Calculations on the point defect K_{Ba} in hexagonal Ba3BO3As [P6_3/mmc] (Wyckoff position 4f (1/3, 2/3, 0.6), most favorable growth conditions for the defect) with r²SCAN with HSE06 band edges (remark: further charges may be stable) yield a formation energy with Fermi level at valence band top (charge 0) of 0.62 eV and a formation energy with Fermi level at valence band top (charge -1) of 0.91 eV.

With DFT (r2SCAN), we obtain for the (110) surface of cubic BaSnO3 [Pm-3m] (ending in half a plane of O over BaSnO) an outer atoms move out from slab middle (O) of -0.28 Å.

Calculations on the Zr_{In}-F_{i} associate in bixbyite In2O3 [Ia-3] with hybrid DFT (HSE06) (remark: F_i(+1) can rearrange into a lower defect; F_i can rearrange into a lower defect) yield a binding energy (positive if they attract) (Fermi level at the host's own trapped hole's level) of 0.35 eV.

With r²SCAN+rVV10 with HSE06 band edges, we obtain for the point defect v_{Se} in rhombohedral SmNaSe2 [R-3m] (under the most favorable growth conditions for the defect) (remark: further charges may be stable) a formation energy with Fermi level at valence band top (charge +2) of -2.38 eV, a formation energy with Fermi level at valence band top (charge +1) of -0.80 eV and a formation energy with Fermi level at valence band top (charge 0) of 1.59 eV.

With DFT (r2SCAN), we obtain for the (011) surface of Re3S4Br [P21/c] (ending in Br over S, from the bulk band edges) an ionization energy of 6.55 eV.

Calculations on rhombohedral NiBaF6 (11-20) [R-3m] (terminated by 2 F, with BaNiF2 beneath, from the bulk band edges) with r²SCAN+U yield an ionization energy of 9.43 eV.

With r²SCAN+rVV10, we obtain for the (110) surface of InGaSb2 [I-42d] (ending in Sb over InGa) an outer atoms move out from slab middle (Sb) of 0.28 Å.

Calculations on trigonal TiBiSbO6 (10-12) [P-31c] (terminated by 2 O, with 2 O and TiSb beneath, from the bulk band edges) with hybrid DFT (HSE06) yield an ionization energy of 7.14 eV.